DFT results

crystal, symmetry, case, theory, remark, result, experiment
InHgAsSe, "R3m, rhombohedral", "[1-100], [11-20] shear strain component = +3.38%", GGA-PBEsol, -, R(589 nm) 39.26 %; refractive index at 589 nm 3.403; extinction coefficient at 589 nm 1.739; refractive index at 193 nm 1.489; extinction coefficient at 193 nm 2.076, -
SnZn2Ir4Fe, "P4/mmm, tetragonal", -, GGA-PBEsol, -, ΔEf -0.1 eV atom⁻¹, -
AlSn2MgCa, "I-4m2, tetragonal", -, MACE-MPA-0 (machine-learned potential), -, Hill shear modulus 4.97 GPa; Hill-averaged Young's modulus 14.29 GPa; C11 56.51 GPa; C12 27.10 GPa; C13 30.01 GPa; C33 58.90 GPa, -
Cd6MgS7, "R3m, rhombohedral", (0001) in-plane biaxial strain of +1.5%, HSE, -, unit-cell parameter a 4.209 Å; cell length c 69.89 Å; calculated density 4.289 g/cm3; mean distance to the closest neighbouring atom 2.541 Å; min. Cd–1NN distance 2.556 Å; longest Cd bond length in the first coordination shell 2.563 Å, -
CdSn3S4, "Pm-3m, cubic", "under biaxial strain of -2.4% in the (001) plane, other dimensions fixed", optB88-vdW, -, N(E) within ~0.2 eV of EF 0.147 states/eV per atom, -
Al2Ga2NAs3, "P3m1, trigonal", -, r²SCAN, -, unit-cell parameter a 3.794 Å; cell length c 12.52 Å; calculated density 4.598 g/cm3; mean distance to the closest neighbouring atom 2.255 Å, -
Rh2PuSi2, "I4/mmm, tetragonal", (100) in-plane biaxial strain of +2%, HSE, not the ground state, N(E) within ~0.2 eV of EF 0.303 states/eV per atom; electron spin polarization in an energy window around EF -1.04 %; maximum spin magnetic moment on a single atom 4.880 μ_B, -
PbCs2Te2, "Ibam, orthorhombic", "under biaxial strain of +2.4% in the (001) plane, other dimensions fixed", SCAN+rVV10, -, calculated bandgap energy 1.8 eV, -
Co5Zr, "F-43m, cubic", -2.4% axial strain in the [111] direction, DFT-LDA, -, V/N 12 Å^3/atom, -
Rh2ScYbTe2, "P-4m2, tetragonal", (001) in-plane biaxial strain of +0.5%, r²SCAN, -, unit-cell parameter a 4.519 Å; cell length c 6.367 Å; calculated density 8.671 g/cm3; mean distance to the closest neighbouring atom 2.742 Å; min. Rh–1NN distance 2.693 Å; longest Rh bond length in the first coordination shell 2.839 Å, -
Ru5WSi4, "P4/mmm, tetragonal", -, GGA-PBEsol, without LO-TO splitting, highest optical phonon frequency at Γ 467 cm-1, -
Ag4Ni, "I4/mmm, tetragonal", -, GGA-PBEsol, -, V/N 15 Å^3/atom, -
Al3Y6O2, "I4/mmm, tetragonal", keeping the Y6In3O2 lattice, r²SCAN, -, mean distance to the closest neighbouring atom 2.578 Å; mean radius of the first coordination shell around the aluminum site 3.234 Å, -
SrAg2GeS4, Pmn21, -, WC, doubtful: it includes the strain energy of another functional's geometry, ΔEf -0.7 eV atom⁻¹, -
Pd2Co, "Immm, orthorhombic", (001) in-plane biaxial strain of +2.25%, GGA-PBEsol, -, net magnetic moment μ 0.9 μB/atom, -
C12F8N4O2, "C2/m, monoclinic", -, HSE06+D3(BJ), -, ΔEf -0.5 eV atom⁻¹, -
Zn4S2SeTe, "Pm, monoclinic", (001) in-plane biaxial strain of -1.6%, HSE, -, calculated bandgap energy 1.6 eV, -
SnHfS3Te, "P3m1, trigonal", -, vdW-DF-C09, -, V/N 24 Å^3/atom, -
V2NbSi, "Ama2, orthorhombic", -, r²SCAN+SOC, -, N(E) within ~0.2 eV of EF 1.237 states/eV per atom, -
SnLa4PTe2, "P2/m, monoclinic", -, GGA-PBEsol, -, ΔEf -1.4 eV atom⁻¹, -
CrAgP2S6, "P2/c, monoclinic", "[001] axis strained by +2.4%, remaining dimensions unchanged", rev-vdW-DF2, not the ground state, net magnetic moment μ 0.3 μB/atom, -
Sn2GeS3, C2/c, -, r²SCAN, -, ΔEf -0.3 eV atom⁻¹, -
AlLaSe2, "Cm, monoclinic", P = 3 GPa, r²SCAN, -, absorption edge at α = 10 μm⁻¹ 1.392 eV; R(589 nm) 43.20 %; refractive index at 589 nm 3.990; extinction coefficient at 589 nm 1.789; refractive index at 193 nm 2.036; extinction coefficient at 193 nm 2.210, -
Cu2Pt6Ca3Ba, "R3m, rhombohedral", -, vdW-DF-cx, -, N(E) within ~0.4 eV of EF 0.459 states/eV per atom, -
Ca2B2SiO7, P-421m, +2% uniaxial strain along [100], HSE, -, calculated minimum direct energy gap 7.727 eV, -
Cu3Ni4Co, "P2/m, monoclinic", (001) in-plane biaxial strain of +2%, GGA-PBEsol, -, longest Co bond length in the first coordination shell 2.526 Å; strain along the (001) plane normal -1.324 %, -
GaNiHf, "P-62m, hexagonal", +2% axial strain in the [0001] direction, r²SCAN, -, mean lateral strain ε_lat -0.729 %, -
GeSi4, "I-4m2, tetragonal", -, HSE, -, calculated bandgap energy 1.1 eV, "Si0.8Ge0.2 (alloy, amorphous): optical gap = 1.62 eV (film, hydrogenated (a-Si1-xGex:H), glow discharge)"
CoRu3MoTi3, "P4mm, tetragonal", -, MACE-MPA-0 (machine-learned potential), -, C44 79.51 GPa; Voigt-Reuss-Hill Poisson ratio ν_VRH 0.342; polycrystalline longitudinal elastic wave velocity vl 6.240 km/s; isotropic aggregate VS 3.061 km/s; Debye temperature from elastic wave velocities 421.8 K, -
Sc2Ge2O7, "C2/m, monoclinic", P = 9 GPa, GW (G0W0@HSE06), -, calculated bandgap energy 7.6 eV, -
Ga7P2As4Sb, R3m, -, GGA-PBEsol, -, V/N 23 Å^3/atom, -
Zr2Al2Se3S3, "Pm, monoclinic", -, r²SCAN, -, Debye temperature from elastic wave velocities 337.4 K, -